Formula & Space group & System & Functional & Formation energy [eV per atom] \\
\hline
CaLa2PtGe2 & Pnma & - & r2SCAN & -0.99 \\
trigonal CuS$_{2}$Sc & P3m1 & - & r2SCAN & -1.49 \\
cubic BrMoS & F-43m & - & r2SCAN & -0.93 \\
monoclinic Cs$_{3}$NbO$_{4}$ & P2$_{1}$/m & - & r2SCAN & -2.37 \\
CaMo2P2 & I4/mmm & - & PBE & -0.60 \\
monoclinic Cu$_{5}$Ga$_{3}$S$_{7}$ & Cm & ISPIN = 1 & r2SCAN & -0.56 \\
tetragonal MgO$_{2}$Zn & P4/mmm & - & r2SCAN+rVV10 & -2.31 \\
monoclinic BiPb$_{4}$Pd$_{2}$Tl & Cc & - & r2SCAN+rVV10 & -0.16 \\